According to HSE06 (partly with r2SCAN force constants) + T-matrix and Boltzmann transport, substitutional In on the Be site in wurtzite BeO (P6_3mc) (direction-averaged, q = +1, n_def = 1e20 cm⁻³, carrier-phonon scattering not included) (remark: the same calculation in r2SCAN missed its lab check on dopants that give free carriers; the defect's scattering is probably a little low; from a small supercell, whose images affect the defect strongly) has a lattice thermal conductivity at 300 K (with only the defect's force-constant change) of 196 W/(m K).

At the HSE06 (partly with r2SCAN force constants) + T-matrix and Boltzmann transport level, substitutional Sb on the In site in bixbyite In2O3 (indium site of S6 point symmetry, charge q = +2, scattering from mobile carriers omitted, [defect] = 1 × 10²⁶ m⁻³) (remark: the same calculation in r2SCAN missed its lab check on dopants that give free carriers) shows a lattice thermal conductivity at 300 K (with only the defect's mass change) of 12.7 W/(m K).

At the HSE06 (partly with r2SCAN force constants) + T-matrix and Boltzmann transport level, the H interstitial in zinc blende Ge0.5Si0.5 (ordered structure, +1 charge state, electron-phonon scattering neglected) (remark: the same calculation in r2SCAN missed its lab check on dopants that give free carriers; the real, disordered material conducts heat much less well; rough, as an atom is too loosely held to be harmonic) shows a lattice thermal conductivity at 300 K (1e17 defects/cm³) of 133 W/(m K), a lattice thermal conductivity at 300 K (1e18 defects/cm³) of 131 W/(m K), a lattice thermal conductivity at 300 K (1e19 defects/cm³) of 120 W/(m K), a lattice thermal conductivity at 300 K (1e20 defects/cm³) of 86.2 W/(m K) and a lattice thermal conductivity at 300 K (1e21 defects/cm³) of 43.3 W/(m K).

At the PBEsol (partly with r2SCAN force constants) + T-matrix and Boltzmann transport level, substitutional Mo on the Si site in 4H-SiC (polytype 4H, cubic (k) Si site, charge state +2, N_def = 1E20 cm^-3, direction-averaged, carrier scattering of phonons omitted) (remark: the same calculation in r2SCAN missed its lab check on dopants that give free carriers; the defect's scattering is probably a little low; from a small supercell, whose images affect the defect strongly) shows a lattice thermal conductivity at 300 K (with only the defect's force-constant change) of 259 W/(m K).

According to HSE06 (partly with r2SCAN force constants) + T-matrix and Boltzmann transport, Se on Si's site in diamond cubic Si (Fd-3m) (charge +1, 1 unpaired electron, no free-carrier scattering) (remark: the same calculation in r2SCAN missed its lab check on dopants that give free carriers; leaves out scattering by the defect's spin or reorientation; rough, as it's largely extrapolated to long waves; from a small supercell, whose images affect the defect strongly) has a lattice thermal conductivity at 300 K (1e21 defects/cm³) of 27.5 W/(m K).

At the r2SCAN + T-matrix and Boltzmann transport level, substitutional Y on the B site in cubic BAs (neutral, Y relaxed off-center, resembling a vacancy-interstitial pair) (remark: this method missed its lab check) shows a lattice thermal conductivity at 300 K (1e17 defects/cm³) of 1400 W/(m K), a lattice thermal conductivity at 300 K (1e18 defects/cm³) of 1060 W/(m K), a lattice thermal conductivity at 300 K (1e19 defects/cm³) of 371 W/(m K) and a lattice thermal conductivity at 300 K (1e20 defects/cm³) of 93.6 W/(m K).

According to PBEsol (partly with r2SCAN force constants) + T-matrix and Boltzmann transport, In on B's site in zinc-blende BP (F-43m) (neutral) (remark: the same calculation in r2SCAN missed its lab check; from a small supercell, whose images affect the defect strongly) has a lattice thermal conductivity at 300 K (1e17 defects/cm³) of 489 W/(m K), a lattice thermal conductivity at 300 K (1e18 defects/cm³) of 454 W/(m K), a lattice thermal conductivity at 300 K (1e19 defects/cm³) of 332 W/(m K) and a lattice thermal conductivity at 300 K (1e20 defects/cm³) of 138 W/(m K).

According to HSE06 (partly with r2SCAN force constants) + T-matrix and Boltzmann transport, interstitial Li in MgO (Fm-3m) (charge +1, no free-carrier scattering) (remark: the same calculation in r2SCAN missed its lab check on dopants that give free carriers; the defect's scattering is probably a little low) has a lattice thermal conductivity at 300 K (1e17 defects/cm³) of 54.8 W/(m K), a lattice thermal conductivity at 300 K (1e18 defects/cm³) of 54.7 W/(m K), a lattice thermal conductivity at 300 K (1e19 defects/cm³) of 53.2 W/(m K), a lattice thermal conductivity at 300 K (1e20 defects/cm³) of 43.3 W/(m K) and a lattice thermal conductivity at 300 K (1e21 defects/cm³) of 23.2 W/(m K).